First-principles data

Formula  Symmetry  System  Theory  Remark  Result
PbGeSi$_{3}$  R3m, #160  -  vdW-DF3-opt1  -  theoretical electronic band gap 0.0 eV
ZnSnS$_{2}$  R$\bar{3}$m, #166  -  N12  -  lowest zone-center optical phonon frequency (negative if imaginary) -106.7 cm⁻¹
Al$_{3}$ScN$_{4}$  Amm2, #38  -1% biaxial strain parallel to (010)  r2SCAN  -  longest Sc–neighbour distance in the first coordination sphere 2.058 Å; lattice strain Δd/d$_{0}$ of the (010) planes 0.744 %
Tl$_{2}$HSI  P4mm, #99  -  HSE06  -  volume per atom 32 A^3/atom
Sn$_{3}$Mo$_{2}$Sb  Fmm2, #42  -  BEEF-vdW  -  formation energy from the elements 0.1 eV/atom
BaAu2SiTe3Se  Cm  -  rev-vdW-DF2  -  theoretical electronic band gap 0.3 eV
TiCoNiGa  I-4m2  at 4 GPa  PET-OMat-S (machine-learned potential)  -  volume per atom 12 A^3/atom
Ba4Tl3InP4  Cm  -  LDA  -  theoretical lowest direct band-gap energy E$_{dir}$ 1.079 eV
β-HgS  -  +2% biaxial strain parallel to (001)  WC  doubtful: the pseudopotential, basis or grid may have caused an error  lowest zone-center optical phonon frequency (negative if imaginary) 196.1 cm⁻¹
Mg$_{3}$Ba$_{2}$Ge  R$\bar{3}$m, #166  -  OFR2  -  volume per atom 29 A^3/atom
Sc$_{5}$SbBi$_{4}$  Immm, #71  -  vdW-DF3-opt1  -  formation energy from the elements -0.8 eV/atom
GaPOTeSe$_{2}$  P1, #1  -  HSE06  -  volume per atom 26 A^3/atom